First-principles data

Within r2SCAN+rVV10 on rescaled rev-vdW-DF2 geometries, Nb substituting for one Ni atom at a depth of 1.4 Å in Al-terminated NiAl(100) (remark: the same calculation in rev-vdW-DF2 missed its lab check on pure metals; metastable, as a structure with a displaced host atom lies lower) is found to have a segregation energy ΔE_seg referenced to a like site 4.3 Å beneath the surface (negative values favour this site) of -1.09 eV.